DFT results

At the HSE06 level, the (100) surface of In6GaSn2 in C2/m (12.4 Å film) shows a computed band gap of 0.00 eV. According to OFR2, substitutional iridium on the rhodium site (IrRh) in Al$_{2}$RhRu in Fm$\bar{3}$m, #225 (1 in 8) (remark: doubtful: it includes the strain energy of another functional's geometry) has a substitution energy of 0.15 eV. At the HLE16 level, Cs2TlAs in Amm2 shows a hole mass (harmonic mean over directions) of 2.786 m_e. According to GAM, a neutral copper vacancy (VCu) in SnMnCuSe$_{4}$ in Imma, #74 (28-atom cell, from the pure elements) (remark: doubtful: it includes the strain energy of another functional's geometry) has a defect formation energy of -0.04 eV. At the r2SCAN+D3(BJ) level, Nb$_{2}$CSe$_{2}$ in P$\bar{3}$m1, #164 shows a density of states within about 0.2 eV of the Fermi level of 0.196 states/eV per atom. According to GGA-PBEsol, a neutral arsenic vacancy (VAs) (site 3 of 5) in GaIn$_{7}$As$_{5}$Sb$_{3}$ in R3m, #160 (48-atom cell) (remark: doubtful: it relaxed to a cell whose proportions differ from the given one's by over 8%) has a computed gap between filled and empty levels of 0.000 eV. According to r²SCAN, the (010) surface of Ge3Se4 in C2/m (9.3 Å film) has a mean distance to the nearest neighbour of 2.514 Å, a distance between the film's outermost nuclei of 7.717 Å and a shortest distance between two atoms of 2.405 Å. According to PET-OMAD-S (machine-learned potential), a neutral Ti interstitial in Ti5Ge2Sb in I4/mcm (32-atom cell, from the pure elements) has a defect formation energy of 3.20 eV. At the TPSSh level, a neutral Ta-on-La antisite (site 2 of 2) in KLa2TaO6 in R3 (30-atom cell) (remark: doubtful: the moment doesn't fit the electron count, so bands are partly filled on this k-mesh) shows a computed widest gap near the Fermi level of 3.144 eV, a computed gap between filled and empty levels of 0.000 eV, a net spin moment of the cell of 1 μB and a largest spin moment on one atom of 0.494 μB. According to SCAN0, CdMg$_{2}$S$_{2}$Se in Cmc2$_{1}$, #36 has a reflectance at 589 nm of 12.05 %, a refractive index at 589 nm of 2.063, an extinction coefficient at 589 nm of 0.000, a refractive index at 193 nm of 2.560 and an extinction coefficient at 193 nm of 0.864. According to GGA-PBEsol, substitutional indium on the palladium site (InPd) (next to 7 Al, 1 Hf and 6 Pd) in Al$_{2}$Pd$_{3}$Hf in P$\bar{3}$m1, #164 (1 in 18) has a density of states within about 0.4 eV of the Fermi level of 0.466 states/eV per atom. According to r2SCAN+SOC, the (001) surface of Au4Cu2Zn3 in C2/m (17.7 Å film) has a density of states within about 0.2 eV of the Fermi level of 0.279 states/eV per atom.